Crystal  Case  Theory  Shortest F_ads–Hf_surf bond distance [Å]  Largest change in C–F bond distance upon adsorption [Å]  Largest change in C–H bond distance upon adsorption [Å]
CHF3 adsorbed on hydroxylated monoclinic HfO2(-111), with 2.3 terminal OH and 2.3 bridging OH per nm²  coverage 0.76 per nm², intact  r2SCAN+rVV10  2.45  0.047  -0.002